| Crystal | Symmetry | Case | Theory | Remark | Result |
|---|---|---|---|---|---|
| Bi3GaAg3S8 | R-3m | neutral Bi vacancy, 30-atom cell | r2SCAN | - | density of states N(E) averaged over approximately E_F ± 0.4 eV 0.473 states/eV per atom |
| PdPtTi | Pnma | neutral Ti antisite on the Pd site, 24-atom cell | HSE06 | - | density of states N(E) averaged over approximately E_F ± 0.4 eV 0.437 states/eV per atom |
| CoIr | R3m | - | PBEsol | not the ground state | density of states N(E) averaged over approximately E_F ± 0.4 eV 1.254 states/eV per atom; degree of spin polarisation around E_F -17.37 %; largest atomic spin magnetic moment 1.695 μ_B |
| GaInZn2Sr | I4mm | neutral Zn vacancy, 25-atom cell | HSE06 | - | density of states N(E) averaged over approximately E_F ± 0.4 eV 0.349 states/eV per atom |